Calculated properties

Within MS-PBEl, cubic Ni₃AuC (Pm-3m) is found to have a density of states within about 0.4 eV of the Fermi level of 0.912 states/eV per atom, a spin polarisation near the Fermi level of -13.53 % and a largest spin moment on one atom of 0.244 μB.
tetragonal La₂Ir₃NiP₄ (P-4m2) was studied in HSE, where its density of states within about 0.4 eV of the Fermi level equals 0.379 states/eV per atom.
trigonal Sc₂HfIr₂ (P-3m1) was studied in HSEsol, where its density of states within about 0.4 eV of the Fermi level equals 0.514 states/eV per atom.
A neutral In_Pt center in tetragonal Rh₂PtIn (I4/mmm) (32-site supercell) was studied in WC, where its density of states within about 0.4 eV of the Fermi level equals 0.980 states/eV per atom.
Within N12, I substituting for Te in TaSiTe (P4/nmm) (1 in 8) is found to have a density of states within about 0.4 eV of the Fermi level of 0.475 states/eV per atom.
Within r²SCAN, cubic SbRh₃ (Pm-3m) is found to have a density of states within about 0.4 eV of the Fermi level of 0.648 states/eV per atom.
Within TM, a P_As center in monoclinic MgPd₇Sb₂As₂ (C2/m) (1/8 substitution) is found to have a density of states within about 0.4 eV of the Fermi level of 0.444 states/eV per atom.
TiCoAl (P63/mmc) was studied in vdW-DF2, where its density of states within about 0.4 eV of the Fermi level equals 0.394 states/eV per atom.
Within r²SCAN+rVV10, a neutral Vac_B center in tetragonal Co₉B₂Ge₄ (I-42m) (30-site supercell) is found to have a density of states within about 0.4 eV of the Fermi level of 0.648 states/eV per atom, a spin polarisation near the Fermi level of -41.54 %, a net spin moment of the cell of 17.4 μB and a largest spin moment on one atom of 1.354 μB.
Within HSE, monoclinic In₂SnGeTe₄ (P2/m) is found to have a density of states within about 0.4 eV of the Fermi level of 0.352 states/eV per atom.
A Co_Cu center in tetragonal Cu₆GaO₈ (I4/mmm) (1/12 substitution) was studied in r²SCAN+rVV10 (remark: doubtful: the cells may be in different spin or electronic states, so their differences needn't come from the stated change), where its density of states within about 0.4 eV of the Fermi level equals 0.197 states/eV per atom.
Within TM, cubic Ir₇Rh (Fm-3m) is found to have a density of states within about 0.4 eV of the Fermi level of 1.002 states/eV per atom.
Within MS0, a neutral Vac_Nb center in trigonal Ti₅NbAl₂C₄ (P3m1) (48-site supercell) is found to have a density of states within about 0.4 eV of the Fermi level of 0.322 states/eV per atom.
Within rVV10, monoclinic PtSSe (C2/m) (remark: doubtful: it relaxed to a cell whose proportions differ from the given one's by over 8%) is found to have a density of states within about 0.4 eV of the Fermi level of 0.187 states/eV per atom.
Within r²SCAN+rVV10, Cu substituting for Pd (12-fold site) in YPd5Si (P4/mmm) (1 in 20) is found to have a density of states within about 0.4 eV of the Fermi level of 0.178 states/eV per atom.
A neutral Oᵢ center in trigonal BaMoSbO₆ (P312) (27-site supercell) was studied in HSE, where its density of states within about 0.4 eV of the Fermi level equals 0.093 states/eV per atom.
Within r²SCAN+rVV10, a neutral Pt-on-Al antisite (11-fold site) in Co2PtCu4Al3 (P3m1) (30-atom cell) is found to have a density of states within about 0.4 eV of the Fermi level of 0.480 states/eV per atom, a spin polarisation near the Fermi level of -28.48 %, a net spin moment of the cell of 10.01 μB and a largest spin moment on one atom of 1.823 μB.
A neutral Vac_Si center (site 2 of 2) in monoclinic Sn₅Ge₅Si₂ (Cm) (36-site supercell) was studied in optB88-vdW (remark: doubtful: a label or description may not fit the structure that was computed), where its density of states within about 0.4 eV of the Fermi level equals 0.206 states/eV per atom.
A neutral Vac_Y center in tetragonal YZnRhGe₂ (I-4m2) (25-site supercell) was studied in HSE, where its density of states within about 0.4 eV of the Fermi level equals 0.404 states/eV per atom.
cubic YbNiSb (F-43m) was studied in GGA-PBEsol (remark: doubtful), where its density of states within about 0.4 eV of the Fermi level equals 4.457 states/eV per atom.
Within SG4, Ti substituting for In in AuIn2 (Fm-3m) (25% Ti) is found to have a density of states within about 0.4 eV of the Fermi level of 0.505 states/eV per atom.
Within optB88-vdW, a Ni_Rh center in rhombohedral Ca₂Rh₃Pt (R-3m) (1/12 substitution) is found to have a density of states within about 0.4 eV of the Fermi level of 0.822 states/eV per atom.
Pt2Ni3CuAl6 (Amm2) was studied in BEEF-vdW, where its density of states within about 0.4 eV of the Fermi level equals 0.320 states/eV per atom.
Within BEEF-vdW, fluorite-type platinum dialuminide (Fm-3m) is found to have a density of states within about 0.4 eV of the Fermi level of 0.398 states/eV per atom.
Within r²SCAN, TiCoAgAl (P4mm) is found to have a density of states within about 0.4 eV of the Fermi level of 0.835 states/eV per atom.
Within rev-vdW-DF2, monoclinic TiSn₂S₂Te₄ (C2/m) is found to have a density of states within about 0.4 eV of the Fermi level of 0.461 states/eV per atom.
orthorhombic Ag₁₂Sn₃Sb (Fmm2) was studied in GAM, where its density of states within about 0.4 eV of the Fermi level equals 0.254 states/eV per atom.
An Ag_Cu center (site 2 of 2) in monoclinic Cu₂I₃ (Cc) (1/12 substitution) was studied in GGA-PBEsol, where its density of states within about 0.4 eV of the Fermi level equals 0.778 states/eV per atom.
Within GAM, monoclinic Mo₂Si₃C₅ (Cm) is found to have a density of states within about 0.4 eV of the Fermi level of 0.314 states/eV per atom.
monoclinic Ca₃Ag₂Zn (C2/m) was studied in GGA-PBEsol, where its density of states within about 0.4 eV of the Fermi level equals 0.703 states/eV per atom.
Within GGA-PBEsol, an Au_Ni center (site 1 of 3) in orthorhombic Ni₃Cu (Pmm2) (1/24 substitution) is found to have a density of states within about 0.4 eV of the Fermi level of 1.427 states/eV per atom, a spin polarisation near the Fermi level of -52.74 %, a net spin moment of the cell of 11.32 μB and a largest spin moment on one atom of 0.570 μB.
Within GGA-PBEsol, Au substituting for Ir (next to 3 Co and 9 Ir) in Ir3Co (C2/m) (1 in 27) is found to have a density of states within about 0.4 eV of the Fermi level of 1.073 states/eV per atom, a spin polarisation near the Fermi level of -12.38 %, a net spin moment of the cell of 13.93 μB and a largest spin moment on one atom of 1.579 μB.